First-principles data

With HSE, we obtain for Al on Zr's site next to N on O's site in monoclinic ZrO2 in P21/c (charge +1, spin 1/2, on the O site with 3 Zr at a mean 2.09 Å, about C1 symmetry, nucleus: Zr with 7 O at 2.01 to 2.37 Å, 2.97 Å from the atom with the most spin) (remark: this charge is never the stable one; the isotropic part is numerically unsure by about 3 MHz; the isotropic part lacks core polarization) a ⁹¹Zr Fermi contact term A_iso of -4.53 MHz.